Simulation summary

Neutral antisite In on the La sublattice (In_{La}) (site 2 of 2) in In12La3Ca [P4/mmm, tetragonal] (32-atom cell) was studied in DFT (PBEsol), where its N(E) within ~0.4 eV of EF equals 0.498 states/eV per atom.
GaIrCaBa [R3m, rhombohedral] was studied in DFT (PBEsol), where its N(E) within ~0.4 eV of EF equals 0.820 states/eV per atom.